Simulation summary

When BaMnO<sub>4</sub>Sr (space group I4mm, tetragonal) is calculated with r2SCAN+U, the m<sub>h</sub>* (ab plane) is 1.2 m₀ and the hole effective mass along c is 6.6 m₀. We ran DFT-r2SCAN on Ge<sub>6</sub>PtY<sub>2</sub> (space group Amm2, orthorhombic) and found that its imaginary part of the interband dielectric function at 0.5 eV is 59, its imaginary part of the interband dielectric function at 0.75 eV is 49, its imaginary part of the interband dielectric function at 1 eV is 41, its imaginary part of the interband dielectric function at 1.25 eV is 33, its imaginary part of the interband dielectric function at 1.5 eV is 28 and its imaginary part of the interband dielectric function at 2 eV is 22. When AgAl2OCl5 (space group Pbca) is calculated with DFT-r2SCAN, the Ag-site V<sub>zz</sub> is 2.92 ×10²¹ V/m², the Ag-site field-gradient asymmetry parameter is 0.64, the O-site V<sub>zz</sub> is -5.04 ×10²¹ V/m², the O-site field-gradient asymmetry parameter is 0.08, the magnitude of C<sub>Q</sub>(O) is 3.12 MHz and the highest O NQR frequency is 0.935 MHz. We ran DFT-HSE06 on potassium dicyanamide (KC<sub>2</sub>N<sub>3</sub>) (space group P2<sub>1</sub>/c, monoclinic) and found that its calculated minimum direct band gap is 5.09 eV and its calculated band gap with SOC is 5.01 eV. We ran r2SCAN+U on Rb<sub>2</sub>Co(SO<sub>4</sub>)<sub>2</sub>·6H<sub>2</sub>O (space group P2<sub>1</sub>/c, monoclinic) and found that its Rb-site V<sub>zz</sub> is 1.50 ×10²¹ V/m², its Rb-site field-gradient asymmetry parameter is 0.77, its magnitude of C<sub>Q</sub>(Rb) is 4.85 MHz, its highest Rb NQR frequency is 2.66 MHz, its Co-site V<sub>zz</sub> is 10.7 ×10²¹ V/m² and its Co-site field-gradient asymmetry parameter is 0.16. We ran DFT-r2SCAN on La<sub>2</sub>MoN<sub>5</sub>Ta (space group P2<sub>1</sub>, monoclinic) and found that its E<sub>f</sub> is -1.29 eV/atom. We ran r2SCAN+rVV10 on Cs<sub>2</sub>GdS<sub>4</sub>Sc (space group P-3m1, trigonal) and found that its E<sub>hull</sub> is 17 meV atom⁻¹, its crystal binding energy relative to isolated atoms is 4.86 eV/atom and its density ρ is 4.53 g/cm3. We ran DFT-r2SCAN on B<sub>2</sub>Pt<sub>2</sub>Y (space group C2/c, monoclinic) and found that its resistivity × MFP, worst axis is 28.7 ×10⁻¹⁶ Ω m². When InRuSc<sub>4</sub> (space group C2/c, monoclinic) is calculated with DFT-r2SCAN, the volume per atom is 22.9 Å^3/atom. We ran DFT-r2SCAN on Ag<sub>6</sub>AuZn<sub>5</sub> (space group Immm, orthorhombic) and found that its ratio of absorption cross-section to particle volume for a small sphere suspended in water at wavelengths of 400 to 700 nm is 20 μm²/μm³ and its ratio of absorption cross-section to particle volume for a small sphere suspended in water at wavelengths of 700 to 1350 nm is 0.87 μm²/μm³. When C10H20Cl2CuN4O10 (space group P-1) is calculated with r2SCAN+rVV10, the modulus of rigidity is 8.0 GPa, the elastic modulus is 21.3 GPa, the Poisson ratio (ν) is 0.33, the density ρ is 1.90 g/cm3, the bulk modulus (K) is 17.7 GPa and the universal anisotropy index A^U is 3.0. We ran DFT-r2SCAN on Ca<sub>3</sub>RhZn (space group Pmmn, orthorhombic) and found that its imaginary part of the interband dielectric function at 3 eV is 7.2 and its imaginary part of the interband dielectric function at 5 eV is 2.9.